Within PBEsol on HSE06 geometries, a zinc-on-aluminum substitution complexed with a zinc-on-aluminum substitution (Zn_{Al}–Zn_{Al}) in α-alumina (No. 167) (charge -1, spin 1/2, about C1 symmetry, nucleus: Zn with 6 O at 1.92 to 2.16 Å, part of the defect, 2.08 Å from the atom with the most spin) (remark: HSE06, which gave the structure, may spread the hole too far) is found to have a quadrupole coupling eQVzz/h of ⁶⁷Zn of 18.5 MHz and a net spin on the atom (in its Voronoi cell) of 0.092 electrons.
Within r2SCAN on PBEsol geometries, randomly distributed substitutional Ge on Rh sites in rhodium (No. 225) (5.8 defects per 100 lattice sites) is found to have a rough share of the projected density of states at the Fermi level (on Rh) of 100 % and a rough share of the projected density of states at the Fermi level (on Ge) of 0.0 %.
Within r2SCAN, an O vacancy with added N near the interface of amorphous SiO2 on amorphous InGaZnO4 (model 2) (2.3 Å into the amorphous InGaZnO4 from interface 1) (remark: one site in one model; a metastable level in HSE06; the glass itself may hold the carrier; includes a wider rearrangement of the stack; the same calculation in HSE06 missed its lab check) is found to have a transition level above valence band of amorphous InGaZnO4 (+2/+1) of 0.69 eV.
thermal atomic layer deposition of NiAl on the Al-terminated NiAl(100) surface from Ni(EtCp)2 followed by Al(C2H5)3 (doses: 10 Pa for 2 s then 100 Pa for 10 s, with 5 s purges) was studied in a mean-field microkinetic model on r2SCAN+rVV10//rev-vdW-DF2 (worse than guessing on published processes) (remark: this model missed its lab check; the model has no sink for the precursor's carbon, so any that stays limits growth; no growth of NiAl; that may be false, as this functional puts deposition too far uphill; the co-reactant alone keeps depositing its own metal), where its net Al growth per cycle (100 °C) equals 0.0093 atoms/nm² and its net Ni growth per cycle (100 °C) equals 0.0093 atoms/nm².
The etch step *InF3 + *O + HF(g) + H2O(g) → *InF3-F + *O-H + H2O(g) (HF splitting its H-F bond over InF3 and O, with H2O as the proton's relay) on fluorinated bixbyite In2O3(111), with 10.1 F per nm² (at a site with one In that starts bonded to O at 2.09, O at 2.17, O at 2.29, F at 2.11, F at 2.16 and F at 2.24 Å, 1.78 nm² cell) was studied in HSE06-D3(BJ)//r2SCAN+rVV10 (remark: not checked against measurements; the surface has many forms, and lower ones may exist), where its co-adsorption energy of both molecules before reaction (negative if bound) equals -1.90 eV.
monolayer SnSe2 on a polar monolayer of α-In2Se3-type Al2Se3 (1×1 on 1×1 cells, the polar layer strained to fit, the polar layer's dipole away from SnSe2, which lies on its sixfold side) was studied in optB86b-vdW (remark: not checked against measurements), where its valence band offset (SnSe2's edge minus the polar layer's) equals 0.701 eV, its valence band edge of SnSe2 relative to the vacuum below the polar layer equals -4.338 eV, its conduction band offset (SnSe2's edge minus the polar layer's) equals -0.199 eV and its conduction band edge of SnSe2 relative to the vacuum below the polar layer equals -3.598 eV.
Within r2SCAN, an In atom (bonded to 6 O; 3.87 Å from the defect) at interstitial H (charge -1; as a hydroxyl; nearest metals Zn at 2.5 Å, Zn at 2.6 Å, Zn at 2.7 Å, Zn at 2.7 Å and Zn at 2.8 Å) in amorphous In-Zn-O with In:Zn = 1:3 (remark: such values missed their lab check, which had only other elements; a learned potential made the glass; it may ionize in a larger cell; metals trap two of the electrons, and in HSE06 such forms are almost never as stable as charge +1; includes a lasting rearrangement of the glass) is found to have a quadrupole coupling C_Q of ¹¹⁵In of 136 MHz and a field-gradient asymmetry η of 0.59.
One CO molecule in GeS2 in non-crystalline form (static, min.-energy site, 1 cell, d(center–nearest atom) = 3.59 Å in pristine glass, min. contact d(O···S) = 3.32 Å) was studied in r2SCAN+rVV10 (remark: a learned potential made the glass), where its Bader charge of the molecule equals -0.02 e, its bond length in the molecule equals 1.137 Å, its largest displacement of an atom of the glass equals 0.03 Å and its strain energy of the glass equals 0.00 eV.
An O atom (bonded to 1 Ga and 2 Zn; 3.44 Å from the defect) at interstitial H (charge -1; as H on metal; nearest metals Ga at 1.6 Å, Zn at 2.9 Å, Zn at 3.1 Å, Ga at 3.2 Å and Zn at 3.4 Å) in amorphous Ga-Zn oxide (Ga:Zn = 1:2) was studied in HSE06 on r2SCAN geometries (remark: such values missed their lab check; a learned potential made the glass; usually not the lowest form at this charge), where its quadrupole coupling C_Q of ¹⁷O equals 4.89 MHz.
Within ωB97M-V//ωB97X-D3(BJ), the homogeneous gas-phase protolytic reaction between Ta(CH3O)5 and HCl producing Ta(CH3O)4Cl and CH3OH is found to have a Eckart tunneling factor at the highest transition state (100 °C) of 1, a Eckart tunneling factor at the highest transition state (200 °C) of 1, a Eckart tunneling factor at the highest transition state (300 °C) of 1 and a Eckart tunneling factor at the highest transition state (400 °C) of 1.
Within RPBE at r2SCAN's lattice, a fluorine-on-oxygen substitution complexed with a nitrogen-on-oxygen substitution (F_{O}–N_{O}) in cubic scandium oxide (No. 206) (charge -1, C1 symmetry, local vibrational mode: the only one, mainly a stretch of Sc-N) (remark: its lab check passed, but had no case like this; may lie within the host's longitudinal optical band) is found to have a harmonic wavenumber of 729 cm-1.
Within HSE06, oxygen vacancy (V_O) close to the interface between amorphous La2O3 and amorphous HfO2 (0.5 Å into the amorphous La2O3 from interface 1, total charge +2, reaction: among the atoms of H in the O vacancy + H on a nearby anion, a step that breaks La-O, La-O, La-O, La-O, La-H, Hf-O, Hf-H and O-H and forms La-H, La-O, La-O, La-O, La-H, La-H, O-H, Hf-O and Hf-H) (remark: one path at one site in one model; may include a change elsewhere in the stack; the reactants have a lower arrangement; not checked against measurements) is found to have a reaction energy (final less initial state) of -0.08 eV.